Computed values

Mo3Co/a-SiO2 stack by r2SCAN (remark: a learned potential made the glass) => gate electrode EWF 4.137 eV, Φm of the separated electrode 4.034 eV